DFT results

* Sn₆Ge₂Te₅Se₃ [Immm, no. 71]: SG4 (remark: doubtful: the cell and its end members may not have kept one structure) excess enthalpy over a mechanical mixture of P4/mmm Sn₃GeTe₄ and P4/mmm Sn₃GeSe₄ 10.78 meV atom⁻¹